ωB97M-V without VV10//ωB97X-D3(BJ) gives gaseous GeH2(iBu) (name: dihydrido(isobutyl)germanium) a μ$_{tot}$ of 1.01 D.